transition-state theory on optB88-vdW//r²SCAN+rVV10 run on clean W(110) surface, reaction [C8H17S]* + MoCl5 → Cl* + [C8H17S]MoCl4* at a full inhibitor layer of 1-octanethiol (bound by OctSH → C8H17S* + ½ H2; 6.1 per nm²), less one molecule per cell,, 1.48 nm² slab cell, gas phase at 10 Pa (remark: not checked against measurements; from a constrained structure, not a true saddle; the adsorbed precursor is ionized, so this holds only at about one per cell; the top may be a constrained point on the way into the layer; with estimated vibrations) finished: log10 of the rate constant of the reaction from the adsorbed state in s⁻¹ (400 °C) = 5.9